First-principles data

The (3 1 1) surface plane of L12 AuCu3 (thickness t = 5.6 Å) was studied in r²SCAN (remark: doubtful), where its density of states within about 0.2 eV of the Fermi energy equals 0.380 states/eV per atom. Se incorporated on the P sublattice (site 4 of 6) in trigonal AlB2P3 (P3m1, trigonal) (1 out of 18) was studied in HSE06, where its substitution energy equals 0.94 eV. The (110) surface of NbNi (P4/mmm) (13.4 Å film) was studied in r²SCAN, where its surface energy γ equals 2.39 J m⁻². A neutral Ge-on-Pt antisite defect in rhombohedral Ba2Pt6GaGe (R-3m, rhombohedral) (30-atom supercell) was studied in r²SCAN, where its average outward relaxation of the first-neighbor shell around the defect equals -0.022 Å and its maximum displacement of a host atom from its unrelaxed position equals 0.188 Å. tetragonal MnPd6In (P4/mmm, tetragonal) was studied in AM05, where its density of states within about 0.4 eV of the Fermi energy equals 0.866 states/eV per atom, its spin polarization near the Fermi level equals 5.30 % and its maximum spin magnetic moment on a single atom equals 3.777 μB. Fe incorporated on the Hf sublattice (13-fold site) in tetragonal Hf3Te2 (I4/mmm, tetragonal) (1 out of 15) was studied in r2SCAN+rVV10, where its lattice parameter a equals 3.672 Å, its c-axis lattice parameter equals 18.19 Å, its ⟨d⟩ from the doped site to its 13 NNs equals 3.193 Å and its change in cell volume per atom equals -0.945 %. Ru incorporated on the Pd sublattice in A15 V3Pd (1 out of 8) was studied in mBEEF (remark: doubtful: it includes the strain energy of another functional's geometry), where its substitution energy equals -0.78 eV. Within HSE06, the neutral Pd vacancy in cubic Li2PdSb (F-43m, cubic) (32-atom supercell, elemental reference states) (remark: doubtful: it includes the strain energy of another functional's geometry) is found to have a formation energy of 1.86 eV. Sc3AlN4 (P-43m) was studied in RPA@r2SCAN, where its formation energy from the elements equals -1.58 eV/atom. Within r²SCAN, the (1 0 0) surface plane of monoclinic ordered PbSnSe0.5Te1.5 (C2/m, monoclinic) (thickness t = 14.5 Å) is found to have an E_vac − E_VBM of 4.99 eV. Within HSE06, the (0 0 1) surface plane of monoclinic IrBiO4 (P21/c, monoclinic) (thickness t = 3.7 Å) (remark: doubtful: it includes the strain energy of another functional's geometry) is found to have a surface energy γ of 0.43 J m⁻². Na incorporated on the Zr sublattice in tetragonal ZrTiSn (P4/nmm, tetragonal) (1 out of 8) was studied in r2SCAN+rVV10+SOC (remark: doubtful: it includes the strain energy of another functional's geometry), where its substitution energy equals 2.01 eV.